Simulation summary

[r2SCAN] self-trapped holes (a peroxide at charge +2) in amorphous In-Ga oxide (In:Ga = 1:5), on atoms within a few Å of an O site at the VBM, initially bonded to Ga (1.85 Å), Ga (1.90 Å) and In (2.23 Å) (remark: a learned potential made the glass; not checked against measurements, and a related check on crystals missed; a single hole may be bound too weakly; one site in one model): trap depth E_c − E_t (+/2+) = 1.92 eV, donor ionization energy (0/+) = 2.09 eV, trap level E_t − E_v (+/2+) = 0.23 eV, trap level E_t − E_v (0/+) = 0.06 eV
[rev-vdW-DF2] elementary step CH₃OH* → CH₃* + OH* on Ru(0001) at an F precoverage of 11.8 nm⁻², simulation cell of 1.02 nm² in the surface plane (remark: not checked against measurements): Δ_rE for separately adsorbed species = 1.09 eV
[BEEF-vdW on rev-vdW-DF2 geometries] clean W(110) single-crystal surface, ordered monolayer of the carboxylic acid C13H23F3O2 (R-COOH → RCOO* + ½ H2, R = 12,12,12-trifluorododecyl) (remark: not checked against measurements; a small difference, which magnifies errors; at one density or more, a carboxylate has bent over, and binds through its carbon too): reaction energy ΔE_r per molecule inserted into the monolayer (from 3.54 to 4.04 molecules/nm², negative if downhill) = -2.6 eV, reaction energy ΔE_r per molecule inserted into the monolayer (from 4.04 to 4.72 molecules/nm², negative if downhill) = -1.1 eV
[HSE06 on r2SCAN geometries] single Tl impurity atom in fluorosilicate glass (FSG) (SiOF) with 7% F, charge state 0, averaged over the lowest-energy site in each cell (remark: not checked against measurements; the glass is a bond-switching model): solution energy with a gas-phase Tl atom as reference = 0.11 eV
[r2SCAN] β-silicon nitride (#176), pair made of an interstitial oxygen atom and hafnium substituting for silicon, charge -2, atom: Hf with 5 N at 2.00 to 2.95 Å and 1 O at 2.05 Å, part of the defect: ground-state q_Bader(Hf) = 2.37 e
[r2SCAN ΔSCF on r2SCAN+rVV10 geometries] rutile SnO₂(110) bearing terminal and bridging OH at 4.7 and 4.7 nm⁻² respectively, C atom (in C2H8NOSn; bonded to 3 H and N; one of 2 alike) of the adsorbed product of the step (O)2Sn(NMe2)2* + H2O → (O)2Sn(NMe2)(OH)* + HNMe2 (earlier: Sn(NMe2)4 binds at O-H and loses NMe2 as HNMe2, then the grafted group loses NMe2 as HNMe2 to another O-H), surface coverage 0.78 nm⁻² (remark: its lab check passed, but had no case like this; one NMe2 had taken a further hydrogen beforehand, which the equation doesn't show; the product may have lower forms): C 1s BE (vs. E_vac of the adsorbate-free surface, one-point calibration to experiment) = 291.30 eV
[dielectric-dependent range-separated hybrid r2SCAN] vanadium on Mo's site beside O on Se's site in free-standing monolayer 2H-MoSe2 (remark: a charge is only barely stable): favored charge state with the Fermi energy at the gap centre = -1 e, q_max (stable charge states) = 1 e, stable charge state, min. = -1 e
[RPBE//r2SCAN+rVV10] GaN(0001), with NH2 on three in four of the top Ga atoms and NH3 on the rest, etch step *Ga + *NH2 + HCl(g) → *Ga-Cl + NH3(g) (HCl turning NH2 into NH3), 1.05 nm² cell (remark: not checked against measurements; a higher saddle may lie on the way; the polar slab has an unscreened field; the saddle covers only a later part of the step; the saddle may be that of another motion): ΔE‡ relative to the initial state = 1.11 eV, transition-state energy relative to the separated reactants = 0.71 eV